Sr3RhSb2 in Pnma
functional: r²SCAN+rVV10
DOS(E_F) (with SOC): 0.40 per eV per atom